Calculated properties

* HfZrSn (P-62m): DFT-r2SCAN cell length a 7.737 Å, cell length c 3.919 Å, mass density 9.525 g cm⁻³, mean distance to the closest neighbouring atom 2.916 Å, minimum interatomic distance 2.808 Å
* NiAs-type scandium monotelluride, $\mathrm{Sb_{Sc}}$ center, 1/18 substitution: DFT-PBEsol cell length a 4.165 Å, cell length c 6.713 Å, average distance from the dopant site to its 6 nearest neighbors 3.041 Å, per-atom volume change ΔV/V$_{0}$ 2.774 %
* C40 molybdenum disilicide, $\mathrm{Al_{Mo}}$ center, 1/9 substitution: DFT-r2SCAN cell length a 4.606 Å, cell length c 6.552 Å, average distance from the dopant site to its 10 nearest neighbors 2.630 Å, per-atom volume change ΔV/V$_{0}$ 0.752 %
* CaNi$_{4}$Sn$_{2}$ (I4/mcm): DFT-r2SCAN cell length a 7.648 Å, cell length c 7.779 Å, mass density 7.478 g cm⁻³, mean distance to the closest neighbouring atom 2.589 Å, minimum interatomic distance 2.505 Å
* Nb3Mo3CuAl (R3), Pt substituting for Cu, 1 in 4: DFT-r2SCAN cell length a 7.133 Å, cell length c 8.706 Å, average distance from the dopant site to its 12 nearest neighbors 2.843 Å, per-atom volume change ΔV/V$_{0}$ 0.537 %
* CsRhSe$_{2}$ (P$\bar{3}$m1): DFT-r2SCAN cell length a 3.883 Å, cell length c 7.901 Å, mass density 6.338 g cm⁻³, mean distance to the closest neighbouring atom 2.795 Å, minimum interatomic distance 2.544 Å
* Zr$_{3}$O (P6$_{3}$22), $\mathrm{Pb_{Zr}}$ center, 1/18 substitution: DFT-r2SCAN cell length a 5.662 Å, cell length c 5.224 Å, average distance from the dopant site to its 2 nearest neighbors 2.751 Å, per-atom volume change ΔV/V$_{0}$ 0.965 %
* Ti$_{4}$Pt$_{3}$NiGe$_{4}$ (Amm2), $\mathrm{P_{Ge}}$ center (next to 4 Pt), 1/8 substitution: DFT-r2SCAN cell length a 4.133 Å, unit cell dimension b 8.274 Å, cell length c 11.76 Å, average distance from the dopant site to its 4 nearest neighbors 2.500 Å, per-atom volume change ΔV/V$_{0}$ -0.710 %
* CsK$_{4}$CuO$_{2}$Se (P4/mmm), $\mathrm{Zn_{Cu}}$ center, 1/4 substitution: DFT-r2SCAN cell length a 5.322 Å, cell length c 9.362 Å, average distance from the dopant site to its 2 nearest neighbors 1.763 Å, per-atom volume change ΔV/V$_{0}$ 1.261 %
* Zr$_{2}$PtGe, film with its surfaces parallel to the (010) planes, film thickness ~8 Å, plane indexed on the ordered lattice: DFT-PBEsol cell length a 5.439 Å, unit cell dimension b 7.598 Å, mean distance to the closest neighbouring atom 2.632 Å, geometric thickness (center to center of the outermost atoms) 6.164 Å
* hcp aluminum (P6$_{3}$/mmc), $\mathrm{Nb_{Al}}$ center, 2.08% Nb-doped: DFT-r2SCAN cell length a 2.817 Å, cell length c 4.637 Å, average distance from the dopant site to its 12 nearest neighbors 2.830 Å, per-atom volume change ΔV/V$_{0}$ -0.258 %
* Co$_{3}$Si (P6$_{3}$/mmc), $\mathrm{Mo_{Si}}$ center, 1/6 substitution: DFT-r2SCAN (remark: doubtful: a missing or small moment may come from starting with too little spin, or none) cell length a 4.923 Å, cell length c 3.936 Å, average distance from the dopant site to its 12 nearest neighbors 2.476 Å
* CrPO$_{5}$ (Cc), $\mathrm{Mo_{Cr}}$ center, 1/4 substitution: DFT-HSE06 cell length a 7.202 Å, unit cell dimension b 7.084 Å, cell length c 7.275 Å, avg. dopant–NN distance 1.654 Å, per-atom volume change ΔV/V$_{0}$ -1.014 %
* Mg$_{2}$GaPN$_{4}$ (Pmn2$_{1}$): DFT-r2SCAN cell length a 6.144 Å, unit cell dimension b 5.633 Å, cell length c 5.075 Å
* ordered In$_{0.5}$Al$_{0.5}$S (Pnma), $\mathrm{Pb_{In}}$ center, 25% Pb-doped: r2SCAN+rVV10 cell length a 7.848 Å, unit cell dimension b 3.654 Å, cell length c 12.96 Å, average distance from the dopant site to its 2 nearest neighbors 3.017 Å, per-atom volume change ΔV/V$_{0}$ -2.171 %
* chromium(III) chloride, two-dimensional crystal: DFT-PBEsol cell length a 5.920 Å, mean distance to the closest neighbouring atom 2.324 Å, geometric thickness (center to center of the outermost atoms) 2.648 Å, average distance from Cr to its 6 nearest neighbors 2.324 Å